DFT results

Crystal	Symmetry	Method	Remark	Calculated band gap by G0W0, before the exciton [eV]
2H-SiC	P63mc	G0W0@r2SCAN, before the exciton	-	3.51
Hf2N2S	P-3m1	G0W0@r2SCAN, before the exciton	-	1.90
Ti3K2O7	P2_1/m	G0W0@r2SCAN, before the exciton	-	5.17
SiO2	Cm	G0W0@r2SCAN, before the exciton	-	9.81
Mg2Ge3O8	P63mc	G0W0@r2SCAN, before the exciton	-	5.84
MgCaSrSi2O7	P2_1	G0W0@r2SCAN, before the exciton	-	7.76
HgAg2GeSe3S	Cm	G0W0@r2SCAN, before the exciton	-	0.74
ZrMgN2	I4_1/amd	G0W0@r2SCAN, before the exciton	-	1.65
Ba3SiO5	I4/mcm	G0W0@r2SCAN, before the exciton	-	5.76
Ca3Ti2O7	Cmc21	G0W0@r2SCAN, before the exciton	-	4.46
orthorhombic CaGeO3 perovskite	-	G0W0@r2SCAN, before the exciton	-	4.54
Nd2Ce2O7	Cmcm	G0W0@r2SCAN, before the exciton	4f levels left out	3.79
Cs2Ag2ZrTe4	C222	G0W0@r2SCAN, before the exciton	-	2.39
SrAl2O4	P21	G0W0@r2SCAN, before the exciton	-	7.29